{"formula": "KCuHfTe3", "sg": "Cmcm", "xc": "HSE06 hybrid DFT", "theoretical band gap E_g [eV]": 0.3}